Calculated properties

Formula  Symmetry  Case  experiment  Theory  Result
WMoSe4  -  sheet, +4% biaxial strain in its plane  -  Stillinger-Weber (force field)  lowest zone-centre optic mode frequency (negative when imaginary) 119.4 cm⁻¹
CoPd2NiGe4  Pm  -  -  MACE-MPA-0 (machine-learned potential)  lowest zone-centre optic mode frequency (negative when imaginary) 89.70 cm⁻¹
SrPbZr2O6  I-42m  -  -  DFT (PBEsol)  lowest zone-centre optic mode frequency (negative when imaginary) -92.12 cm⁻¹
W3VSi8  P2/m  -  -  PET-OMAD-S (machine-learned potential)  lowest zone-centre optic mode frequency (negative when imaginary) 135.5 cm⁻¹
wurtzite InAs  P63mc  -  -  DFT (PBEsol)  lowest zone-centre optic mode frequency (negative when imaginary) 36.42 cm⁻¹
ferroelectric LiTaO3  R3c  +1.5% biaxial strain in the (0001) plane  -  PET-MAD-S 1.6+D3(BJ) (machine-learned potential)  lowest zone-centre optic mode frequency (negative when imaginary) 139.9 cm⁻¹
Li2SrGeS4  I-42m  -1.6% biaxial strain in the (001) plane  -  DFT-LDA  lowest zone-centre optic mode frequency (negative when imaginary) 106.3 cm⁻¹; orientationally averaged electronic relative permittivity ε_r,∞ 5.349; direction-averaged n(0) 2.313
Ta4GeC3  P-43m  +1.5% uniaxial strain along [001], other dimensions held  -  PET-OMAD-S (machine-learned potential)  lowest zone-centre optic mode frequency (negative when imaginary) -42.47 cm⁻¹
BaSb2O6  P-31m  -  -  DFT (PBEsol)  lowest zone-centre optic mode frequency (negative when imaginary) 92.71 cm⁻¹; orientationally averaged electronic relative permittivity ε_r,∞ 3.474; direction-averaged n(0) 1.864; birefringence (n_e − n_o) -0.144
Nowotny–Juza LiZnP  -  -1% biaxial strain in the (001) plane  -  DFT (PBE)  lowest zone-centre optic mode frequency (negative when imaginary) 228.8 cm⁻¹; orientationally averaged electronic relative permittivity ε_r,∞ 9.909; direction-averaged n(0) 3.148
Al2AsSb  Pmn21  -3% uniaxial strain along [010]  -  DFT (PBEsol)  lowest zone-centre optic mode frequency (negative when imaginary) 54.10 cm⁻¹
AlCl3  C2/m  -1% uniaxial strain along [010]  unstrained AlCl3 (C2/m): refractive index 1.56 (at 589 nm)  PBE+D3(BJ)  lowest zone-centre optic mode frequency (negative when imaginary) 114.5 cm⁻¹; orientationally averaged electronic relative permittivity ε_r,∞ 3.117; direction-averaged n(0) 1.766
ordered Mg0.5Zn0.5Se  R-3m  -2% uniaxial strain along [0001]  -  PET-OMat-S (machine-learned potential)  lowest zone-centre optic mode frequency (negative when imaginary) 41.86 cm⁻¹
GeSi3  R3m  -  -  PET-OMat-S (machine-learned potential)  lowest zone-centre optic mode frequency (negative when imaginary) 95.04 cm⁻¹
MnPt4Ni3  P4mm  -  -  PET-OMat-S (machine-learned potential)  lowest zone-centre optic mode frequency (negative when imaginary) 85.30 cm⁻¹
ordered In0.5Al0.5P0.5As0.5  Pmm2  -  -  DFT (PBEsol)  lowest zone-centre optic mode frequency (negative when imaginary) 76.13 cm⁻¹
CoCl2  -  two-dimensional (2D) nanosheet  -  SevenNet-0 (machine-learned potential)  lowest zone-centre optic mode frequency (negative when imaginary) 139.5 cm⁻¹
Sc2O3  Ia-3  on the lattice of Lu2O3  -  PET-MAD-S 1.6 (machine-learned potential)  lowest zone-centre optic mode frequency (negative when imaginary) 116.3 cm⁻¹
Sc5VN6  P-3m1  -  -  PET-OMat-S (machine-learned potential)  lowest zone-centre optic mode frequency (negative when imaginary) 109.8 cm⁻¹
Zn2SiO4  Fd-3m  -  Zn2SiO4 (willemite, R-3): refractive index 1.691 (at 589 nm); Zn2SiO4 (β): size of the birefringence 0.009 (at 589 nm)  DFT (PBEsol)  lowest zone-centre optic mode frequency (negative when imaginary) 94.63 cm⁻¹; orientationally averaged electronic relative permittivity ε_r,∞ 3.976; direction-averaged n(0) 1.994; birefringence (n_e − n_o) 0.000
ZnSiN2  R3m  on the lattice of ZnGeN2  -  DFT (PBEsol)  lowest zone-centre optic mode frequency (negative when imaginary) 168.9 cm⁻¹
ordered Mg0.5Cd0.5Te  P-4m2  -  -  DFT (PBE)  lowest zone-centre optic mode frequency (negative when imaginary) 44.29 cm⁻¹; orientationally averaged electronic relative permittivity ε_r,∞ 6.883; direction-averaged n(0) 2.624
ordered Sn0.5Ge0.5Se  -  two-dimensional (2D) nanosheet, +2% uniaxial strain along a shortest lattice vector  -  MACE-MPA-0 (machine-learned potential)  lowest zone-centre optic mode frequency (negative when imaginary) 54.15 cm⁻¹
BiTeCl  P6_3mc  +1% biaxial strain in the (0001) plane  -  revPBE+D3(BJ)  lowest zone-centre optic mode frequency (negative when imaginary) 25.26 cm⁻¹
Mg4ZnO5  I4/mmm  -  -  rigid-ion Morse (force field)  lowest zone-centre optic mode frequency (negative when imaginary) 127.5 cm⁻¹
fluorite-type LuH2  -  -  -  PET-OMAD-S (machine-learned potential)  lowest zone-centre optic mode frequency (negative when imaginary) 992.3 cm⁻¹
WSeTe  P6_3mc  -2.25% biaxial strain in the (0001) plane  -  r2SCAN+D3(BJ)-ATM  lowest zone-centre optic mode frequency (negative when imaginary) 21.22 cm⁻¹; orientationally averaged electronic relative permittivity ε_r,∞ 13.06
KScO2  R-3m  +1.5% uniaxial strain along [1-100]  -  DFT-LDA  lowest zone-centre optic mode frequency (negative when imaginary) 136.6 cm⁻¹
LiSrAlF6  P312  on the lattice of LiCaAlF6  -  DFT (PBEsol)  lowest zone-centre optic mode frequency (negative when imaginary) 42.89 cm⁻¹
ordered CuGa0.5Al0.5O2  P-3m1  +1.2% biaxial strain in the (10-10) plane  -  MACE-MPA-0 (machine-learned potential)  lowest zone-centre optic mode frequency (negative when imaginary) 64.33 cm⁻¹
YSc  P-6m2  +1.2% biaxial strain in the (0001) plane  -  DFT (PBE)  lowest zone-centre optic mode frequency (negative when imaginary) 113.9 cm⁻¹
As2Te3  C2/m  +0.8% uniaxial strain along [100]  -  PBE+D3(BJ)  lowest zone-centre optic mode frequency (negative when imaginary) 46.94 cm⁻¹